DFT results

We ran r2SCAN+rVV10 on rescaled rev-vdW-DF2 geometries on a substitutional Ir atom in the top layer of Ru(10-10) (remark: the same calculation in rev-vdW-DF2 missed its lab check on pure metals) and found that its substitution energy (Ir taken from solid Ir, Ru returned to solid Ru) is -0.37 eV and its segregation energy (from the like site 4.6 Å deep, negative if this site is favored) is -0.12 eV.